the product complex of the vapor-phase ligand redistribution Hf(CH₃O)₂(CH₃)₂ + Al(CH₃)₃ → Hf(CH₃O)(CH₃)₃ + Al(CH₃O)(CH₃)₂ (multiplicity = 1) was studied in ωB97M-V//ωB97X-D3(BJ) (remark: not checked against measurements), where its enthalpy at 298 K relative to the separated reactants equals -138.3 kJ/mol.

Substitutional Ge next to substitutional Mg (Ge_C–Mg_C) in diamond (C) (μ_tot(q = -1) = 1 μB, μ_tot(q = -2) = 0 μB) was studied in HISS (remark: it has rearranged away from the named sites; the pair isn't bound at some charges; such barriers missed their lab check, and real ones can be far lower), where its classical capture barrier from the configuration-coordinate curves (electron capture at charge -1) equals 0.01 eV and its Marcus capture barrier (electron capture at charge -1) equals 0.03 eV.

Pb on Zr's site in monoclinic ZrO2 (space group P21/c) (net spin 0 μB at charge 0 and 1 μB at charge -1) was studied in HSE06 (remark: one charge is never the lowest (negative U); such barriers missed their lab check, and real ones can be far lower), where its classical capture barrier from the configuration-coordinate curves (electron capture at charge 0) equals 0.22 eV and its Marcus capture barrier (electron capture at charge 0) equals 0.19 eV.

One impact of a neutral 25 eV Cl atom on fluorine-terminated silicon (100) in the 2×1 reconstruction (one F at each end of every dimer) (along the normal, straight-in line passing 1.31 Å from Si (z = −2.5 Å) and 0.63 Å from Si (z = −3.9 Å), z from the top, slab at 0 K, when the projectile feels its largest force) was studied in RPBE on r²SCAN geometries (remark: not checked against measurements; one trajectory, not a mean), where its potential energy (relative to the slab at rest and the projectile far away) equals 11.54 eV.

An O atom (bonded to 4 In; 2.75 Å from the defect) at interstitial H (charge +1; as a hydroxyl; nearest metals Zn at 2.6 Å, In at 2.7 Å, In at 3.0 Å, In at 3.0 Å and In at 3.0 Å) in amorphous 2:1:1 indium-gallium-zinc oxide was studied in r2SCAN (remark: not checked against measurements; a learned potential made the glass; includes a lasting rearrangement of the glass; without the cell's charged background, about 0.2 eV higher per unit of positive charge; with the core hole its sign may differ), where its initial-state O 1s binding-energy shift (relative to its element's mean in the defect-free film) equals 0.31 eV and its initial-state O 1s binding-energy shift (relative to the same atom without the defect) equals -0.02 eV.

the reaction Al(CH3)3* → Al(CH3)2* + CH3* on Al-terminated RuAl(100) precovered with 2.5 Me-amd per nm² (1.61 nm² cell, Me-amd: N,N'-dimethylacetamidinate) was studied in RPBE//rev-vdW-DF2 (remark: the layer rearranges into a higher form than its reference, and a lower one may exist; the clean surface's cell may differ in width), where its energy of the transition state less that on the clean surface, both relative to the gas equals 1.63 eV.

Within r²SCAN with HSE06 band edges, Mg at the Sn position (Mg_Sn) in ordered inverse spinel SnZn₂O₄ (space group P4₁22, tetragonal) (chemical potentials referenced to the elemental phases) (remark: not checked against measurements) is found to have a formation energy with Fermi level in mid gap of 1.21 eV and a most stable charge with Fermi level in mid gap of -1 e.

fluorine substituting for oxygen in amorphous gallium zinc oxide with Ga:Zn = 1:5 (at an O position whose bonds to Zn were 1.90, 1.95, 1.99 and 2.06 Å long before the defect was created) was studied in r2SCAN (remark: a learned potential made the glass; not checked against measurements; one site in one model), where its Fermi level, counted upwards from the conduction band minimum, at which the ion takes two electrons and parts into a neutral O vacancy and a distant ion (charge +1) equals 0.40 eV.

An ordered monolayer of the phosphonic acid C18H39O3P (R-PO(OH)2 → RPO3H* + ½ H2, R = octadecyl) on bare Ni(111) (3.21 molecules per nm², 1 per cell) was studied in rev-vdW-DF2 (remark: not checked against measurements; uncertain by about 0.2 μB), where its change in the ferromagnetic slab's spin moment on coating equals 0.3 μB per molecule.

Sn on Hf's site next to Ta on Hf's site in monoclinic HfO2 (space group P21/c) (net spin 0 μB at charge -1 and 1 μB at charge -2, in a metastable form at charge -1) was studied in DD-r²SCAN (remark: such values missed their lab check), where its relaxation energy (charge -1, from the geometry of charge -2) equals 0.93 eV, its Huang Rhys factor (charge -1, from the geometry of charge -2) equals 18, its effective phonon energy (charge -1, along the -1/-2 configuration coordinate) equals 44 meV, its relaxation energy (charge -2, from the geometry of charge -1) equals 0.91 eV, its Huang Rhys factor (charge -2, from the geometry of charge -1) equals 18 and its effective phonon energy (charge -2, along the -1/-2 configuration coordinate) equals 42 meV.

CHCHCHCHCHCCHCH adsorbed on Al/Cu-terminated η2-CuAl(001) (axes b < c < a) was studied in RPBE//rev-vdW-DF2 (remark: the same calculation in rev-vdW-DF2 missed its lab check), where its formation energy (against CH4(g) and H2(g)) equals 11.42 eV.

An O atom (of a hydroxyl; neighbours In at 2.09 Å (which has 6 O), Ga at 2.15 Å (5 O), In at 2.29 Å (6 O); H at 0.978 Å; 0.98 Å from the defect) at interstitial H (charge +1; as a hydroxyl; nearest metals Ga at 2.5 Å, In at 2.6 Å, Ga at 2.7 Å, In at 2.9 Å and Ga at 2.9 Å) in amorphous 2:3:1 indium-gallium-zinc oxide was studied in r2SCAN (remark: not checked against measurements; a learned potential made the glass; without the cell's charged background, about 0.2 eV higher per unit of positive charge; with the core hole its sign may differ), where its initial-state O 1s binding-energy shift (relative to its element's mean in the defect-free film) equals 0.91 eV and its initial-state O 1s binding-energy shift (relative to the same atom without the defect) equals 0.61 eV.